DFT results

crystal; symmetry; system; theory; energy relative to the unstrained cell [meV/atom]; uniaxial stress, positive in tension [GPa]
GeSb2S4; R3m, rhombohedral; [0001] axis strained uniaxially by +0.5%; r²SCAN+rVV10; 0.048; 0.134